Task: estimate the r²SCAN on r²SCAN+rVV10 geometries result for an N atom (in C6H19HfInN3O2; bonded to 2 C and Hf; one of 2 alike) of the adsorbed product of the step In-O-H* + Hf(NMe2)4 → In-O-Hf(NMe2)3* + HNMe2 (earlier: InMe3 binds at O-H and loses Me as CH4, then H2O replaces the grafted group's Me with OH, releasing CH4 (twice)) on α-cristobalite SiO2(101) surface with 4.9 single silanol groups per nm² (θ = 0.61 nm⁻²) (remark: the product may have lower forms).
Answer: ground-state partial charge on N from Bader analysis -1.34 e, N Bader charge (core-hole state, incl. hole charge) -1.20 e, screening electrons gained by the adsorbate with the core hole (Bader count, which overstates charge transfer) 0.08 and max–min spread in initial-state N 1s chemical shifts among like atoms 0.19 eV

Task: estimate the r2SCAN result for the Sn_Ga-N_i complex in wurtzite gallium(III) nitride (defect charge of 0).
Answer: Bader charge on a single N atom at 3.5 Å from the defect centre -1.60 e, Bader charge on a single Ga atom at 3.6 Å from the defect centre 1.63 e, Bader charge on a single N atom at 3.9 Å from the defect centre -1.60 e, Bader charge on a single N atom at 4.0 Å from the defect centre -1.61 e and Bader charge on a single N atom at 4.2 Å from the defect centre -1.62 e

Task: estimate the r²SCAN on r²SCAN+rVV10 geometries result for an N atom (bonded to 2 C and Zr) of intact adsorbed ZrCp(NMe2)3 on bare amorphous InGaZnO4 (coverage 0.86 per nm²) (remark: one small patch, and a learned potential made the glass; at best metastable, as a reacted form is lower).
Answer: ground-state partial charge on N from Bader analysis -1.27 e, N Bader charge (core-hole state, incl. hole charge) -1.21 e and screening electrons gained by the adsorbate with the core hole (Bader count, which overstates charge transfer) 0.18

Q: What does r2SCAN give for the P_Si defect in beta-silicon nitride (charge -1, atom: N with 2 Si at 1.74 Å and 1 P at 1.77 Å, 1.7 Å from the defect)?
A: The ground-state q_Bader(N) is -2.19 e and the shift in the QTAIM atomic charge of N from its value in the defect-free crystal is 0.12 e.

Q: What does r2SCAN give for the N_i defect in wurtzite aluminum nitride (charge +3, atom: N with 1 N at 1.14 Å, part of the defect)?
A: The ground-state q_Bader(N) is -0.18 e.

Q: What does r²SCAN on r²SCAN+rVV10 geometries give for an N atom (in C10H24MoN3; bonded to C and Mo; one of 2 alike) of the adsorbed product of the step Si-H* + Mo(NtBu)2(NMe2)2 → Si-Mo(NtBu)2(NMe2)* + HNMe2 on silicon (100) surface in the 2×1 reconstruction with one hydrogen atom bonded to each dimer atom (θ = 0.85 nm⁻²) (remark: the product may have lower forms)?
A: The ground-state partial charge on N from Bader analysis is -1.13 e, the N Bader charge (core-hole state, incl. hole charge) is -1.08 e, the screening electrons gained by the adsorbate with the core hole (Bader count, which overstates charge transfer) is 0.37 and the max–min spread in initial-state N 1s chemical shifts among like atoms is 0.11 eV.

Task: estimate the r²SCAN on r²SCAN+rVV10 geometries result for an N atom (in C6H18HfN3; bonded to 2 C and Hf) of the adsorbed product of the step O-H* + Hf(NMe2)4 → O-Hf(NMe2)3* + HNMe2 on hydroxylated wurtzite ZnO(0001) (5.6 bridging OH/nm²) (θ = 0.92 nm⁻²) (remark: the slab has an unscreened polarization field; the product may have lower forms).
Answer: ground-state partial charge on N from Bader analysis -1.30 e, N Bader charge (core-hole state, incl. hole charge) -1.21 e and screening electrons gained by the adsorbate with the core hole (Bader count, which overstates charge transfer) 0.23

Task: estimate the r2SCAN result for the F_O-N_O complex in monoclinic hafnia (charge 0, on the O site with 3 Hf at 2.04 to 2.14 Å and the O site with 4 Hf at 2.14 to 2.25 Å, atom: N with 4 Hf at 2.11 to 2.19 Å, 1 F at 2.54 Å and 3 O at 2.63 to 2.72 Å, part of the defect).
Answer: ground-state q_Bader(N) -1.70 e

Task: estimate the r2SCAN result for N on Se's site next to N on Se's site in 2H-WSe2 (P63/mmc) (2H polytype, at the measured lattice, charge 0, atom: N with 3 W at 2.00 to 2.02 Å, part of the defect).
Answer: ground-state q_Bader(N) -1.24 e

Task: estimate the r²SCAN on r²SCAN+rVV10 geometries result for an N atom (bonded to H, C and N, and to Mo of the surface) of intact adsorbed benzotriazole on bare Mo(110) (coverage 0.89 per nm²).
Answer: ground-state partial charge on N from Bader analysis -0.90 e, N Bader charge (core-hole state, incl. hole charge) -1.02 e and screening electrons gained by the adsorbate with the core hole (Bader count, which overstates charge transfer) 0.78

Q: What does r2SCAN give for the N_i defect in Ni3Si (trinickel silicide) (Pm-3m) (most favorable position, N 6-fold coordinated by Ni)?
A: The partial charge on nitrogen from Bader analysis is -1.02 e and the QTAIM atomic basin volume of N is 6.5 Å³.

Q: What does r2SCAN give for nitrogen trapped by the aluminum vacancy in OsAl (Pm-3m) (2 Al and 3 Os around N, with one Os hop giving V_Os + Os_Al)?
A: The partial charge on nitrogen from Bader analysis is -1.67 e and the QTAIM atomic basin volume of N is 11.0 Å³.

Q: What does r²SCAN on r²SCAN+rVV10 geometries give for an N atom (bonded to 2 C and Ti, and to Si of the surface; one of 3 alike) of intact adsorbed Ti(NMe2)4 on clean Si-Co-Si trilayer-terminated CoSi2(111) (θ = 0.91 nm⁻²)?
A: The ground-state partial charge on N from Bader analysis is -1.49 e, the N Bader charge (core-hole state, incl. hole charge) is -1.33 e and the screening electrons gained by the adsorbate with the core hole (Bader count, which overstates charge transfer) is 0.58.

Task: estimate the r²SCAN on r²SCAN+rVV10 geometries result for an N atom (bonded to C and Mo; one of 2 alike) of gaseous bis(tert-butylimido)bis(dimethylamido)molybdenum (Mo(NtBu)2(NMe2)2) (isolated gas-phase molecule).
Answer: ground-state partial charge on N from Bader analysis -1.17 e and N Bader charge (core-hole state, incl. hole charge) -1.09 e

Q: What does r2SCAN give for N on B's site in BN (F-43m) (charge +2, atom: N with 4 N at 1.52 Å, part of the defect)?
A: The ground-state q_Bader(N) is 0.09 e and the shift in the QTAIM atomic charge of N from its value in the defect-free crystal is 2.28 e.

Task: estimate the r²SCAN on r²SCAN+rVV10 geometries result for an N atom (bonded to 2 C and Si, and to Al of the surface) of intact adsorbed SiH(NMe2)3 on a-Al2O3 (7.2 OH/nm²) (θ = 0.90 nm⁻²) (remark: one small patch, and a learned potential made the glass; the surface is metastable, as it has a lower form).
Answer: ground-state partial charge on N from Bader analysis -1.55 e, N Bader charge (core-hole state, incl. hole charge) -1.34 e and screening electrons gained by the adsorbate with the core hole (Bader count, which overstates charge transfer) 0.11

Q: What does r²SCAN on r²SCAN+rVV10 geometries give for an N atom (in NH2; bonded to 2 H, and to 2 Ru of the surface) of the adsorbed product of the step NH3 → NH2* + H* (NH3 dissociates at a bond to H) on bare (0001)-oriented ruthenium surface (θ = 0.99 nm⁻²) (remark: the product may have lower forms)?
A: The ground-state partial charge on N from Bader analysis is -1.16 e, the N Bader charge (core-hole state, incl. hole charge) is -1.25 e and the screening electrons gained by the adsorbate with the core hole (Bader count, which overstates charge transfer) is 0.62.

Task: estimate the r²SCAN on r²SCAN+rVV10 geometries result for an N atom (in C6H18HfN3; bonded to 2 C and Hf, and to Ir of the surface; one of 2 alike) of the adsorbed product of the step Hf(NMe2)4 → Hf(NMe2)3* + NMe2* on bare (111)-oriented iridium surface (θ = 0.98 nm⁻²) (remark: the product may have lower forms).
Answer: ground-state partial charge on N from Bader analysis -1.18 e, N Bader charge (core-hole state, incl. hole charge) -1.17 e and screening electrons gained by the adsorbate with the core hole (Bader count, which overstates charge transfer) 0.70

Q: What does r²SCAN on r²SCAN+rVV10 geometries give for an N atom (bonded to 2 C and Si, and to Ti of the surface; one of 2 alike) of intact adsorbed SiH(NMe2)3 on bare TiN(100) (coverage 0.86 per nm²) (remark: the hole is probably overscreened in this small cell)?
A: The N Bader charge (core-hole state, incl. hole charge) is -1.26 e and the screening electrons gained by the adsorbate with the core hole (Bader count, which overstates charge transfer) is 0.43.

Task: estimate the r²SCAN on r²SCAN+rVV10 geometries result for an N atom (in C6H18N3Si; bonded to 2 C and Si, and to Co of the surface; one of 2 alike) of reacted SiH(NMe2)3 (split into C6H18N3Si (on Co) and H (on Co)) on bare Co(0001) (coverage 1.19 per nm²) (remark: other products may be lower).
Answer: ground-state partial charge on N from Bader analysis -1.46 e, N Bader charge (core-hole state, incl. hole charge) -1.31 e and screening electrons gained by the adsorbate with the core hole (Bader count, which overstates charge transfer) 0.64

Task: estimate the r2SCAN result for an N atom (bonded to 5 Ti at 2.12 to 2.27 Å and 1 Zr at 2.27 Å; in the electrode's outer plane) in a stack of TiN(001)/monoclinic ZrO2(010)/TiN(001) capacitor (remark: one small model of the interface; the stack has a lower, rebuilt form; the stack's own moments are left out).
Answer: Bader partial charge q of nitrogen (ground state) -1.83 e